Simulation summary

bare NiSi(010), in the setting Pnma, whose b is the shortest axis, Cl atom (in C2H6ClSi; bonded to Si, and to Ni of the surface) of reacted SiMe2Cl2 (split into C2H6ClSi (on Ni and Si) and Cl (on Si)), coverage 0.89 per nm² / r2SCAN ΔSCF on r2SCAN+rVV10 geometries (remark: its lab check passed, but had no case like this; the thin slab distorts; the surface is metastable, as it has a lower form; other products may be lower) / core-level Cl 2p3/2 binding energy (from the Fermi level, calibrated to one measured line) 199.39 eV
rutile TiO2, (001) film at +0.5% biaxial strain, space group I212121 / GGA-PBEsol (remark: not checked against measurements; its symmetry isn't settled) / lowest zone-center optical phonon (24-atom cell, no LO-TO splitting) 4 cm-1 / highest zone-center optical phonon (24-atom cell, no LO-TO splitting) 788 cm-1
AlIr (space group Pm-3m), F_{Al} / RPBE + defect scattering theory (remark: not checked against measurements; may not be converged with the cell's size; spin-orbit coupling would change it) / residual resistivity in the dilute limit 10.8 μΩ cm per at.%
CH3N(CH2)CH2CHN(C)CH3 adsorbed on the Al/Co-terminated CoAl(110) surface / optB88-vdW//rev-vdW-DF2 (remark: the same calculation in rev-vdW-DF2 missed its lab check) / formation energy (against CH4(g), NH3(g) and H2(g)) 5.76 eV
atomic Al adsorbed on Al-terminated θ-CuAl2(001) precovered with 10.9 Al per nm², A = 1.46 nm² / rev-vdW-DF2 (remark: this method missed its lab check on clean surfaces; an adsorbed state may be short-lived) / formation energy (against Al(s)) -0.09 eV / change in adsorption energy from the clean surface (positive if weaker) -0.15 eV
Ru(butadiene)(ethylbenzene)/O3 thermal ALD process for Ru on Ru(0001), doses: 10 Pa for 2 s then 100 Pa for 10 s, with 5 s purges, PhEt: ethylbenzene / a mean-field microkinetic model on r2SCAN+rVV10//rev-vdW-DF2 (worse than guessing on published processes) (remark: this model missed its lab check; the precursor already loosens a ligand as it lands; the model has no sink for the precursor's carbon, so any that stays limits growth; self-limited growth, with solid RuO2 favoured) / net Ru growth per cycle (300 °C) 1.8 atoms/nm²
zinc blende GeSi, S_{Ge}, ordered approximant, q = +1 defect with 1 unpaired e⁻, 1E20 defects/cc, free-carrier scattering not included / r2SCAN + T-matrix and Boltzmann transport (remark: this method missed its lab check on dopants that give free carriers; leaves out scattering by the defect's spin or reorientation; rough, as its electronic state depends on the k-points; the real, disordered material conducts heat much less well; its structure depends on the supercell's size) / mean phonon-defect scattering rate from the mass change alone (0.5 THz) 0.0030 ns⁻¹ / mean phonon-defect scattering rate from the mass change alone (1 THz) 0.048 ns⁻¹ / mean phonon-defect scattering rate from the mass change alone (1.5 THz) 0.26 ns⁻¹ / mean phonon-defect scattering rate from the mass change alone (2 THz) 0.93 ns⁻¹ / mean phonon-defect scattering rate from the mass change alone (3 THz) 9.2 ns⁻¹ / mean phonon-defect scattering rate from the mass change alone (4 THz) 36 ns⁻¹
parallel bilayer of Bi2Se3 on InSe in AbbA AbCaB stacking, registry given bottom first, anions in caps, strained to a shared lattice constant a / optB86b-vdW (remark: not checked against measurements) / electrostatic potential step (vacuum above minus below) -25.4 mV